DFT results

| Crystal | Symmetry | Theory | Remark | Result |
|---|---|---|---|---|
| Ba2MgPd | No. 160 | r²SCAN+rVV10 | - | electron occupation of the 5p subshell per barium atom 6.0; occupied Ba 5p band center relative to the Fermi level -14.50 eV; electron occupation of the 4d subshell per palladium atom 9.7; occupied Pd 4d band center relative to the Fermi level -2.95 eV |
| Cs2YGaI6 | Fm-3m | r²SCAN+rVV10 | - | electron occupation of the 5p subshell per iodine atom 5.4; band center ε_5p − E_VBM of occupied I states -1.96 eV |
| Cu3PdBr8 | C2/m | r²SCAN+rVV10 | - | volume 25.7 Å3/atom |
| Y5PSe5 | No. 12 | r²SCAN+rVV10 | - | principal component of the electric field gradient at the phosphorus site 1.23 ×10²¹ V/m²; ηQ(P) 0.30 |
| Ca2Pd3Al | No. 166 | DFT-r2SCAN | - | interband part of Im ε(ω) at a photon energy of 0.5 eV 25; interband part of Im ε(ω) at a photon energy of 0.75 eV 46; interband part of Im ε(ω) at a photon energy of 1 eV 41; interband part of Im ε(ω) at a photon energy of 1.25 eV 36; interband part of Im ε(ω) at a photon energy of 1.5 eV 29; interband part of Im ε(ω) at a photon energy of 2 eV 12 |
| SrIr4Zn8 | No. 139 | DFT-r2SCAN | - | formation enthalpy -0.33 eV per atom |
| ZrWAl6 | No. 123 | DFT-r2SCAN | metallic, and in good metals electrons carry most of the heat | bulk-to-shear modulus ratio 1.33; longitudinal elastic wave velocity (vl) 6.83 km/s; transverse acoustic velocity 4.19 km/s; vm 4.62 km/s; Debye temperature 546 K; minimum lattice thermal conductivity κ_min 1.3 W m-1 K-1 |
| Y5GaTe4 | No. 87 | r²SCAN+rVV10 | metallic, and in good metals electrons carry most of the heat | bulk-to-shear modulus ratio 1.70; longitudinal elastic wave velocity (vl) 4.37 km/s; transverse acoustic velocity 2.51 km/s; vm 2.79 km/s; Debye temperature 271 K; minimum lattice thermal conductivity κ_min 0.56 W m-1 K-1 |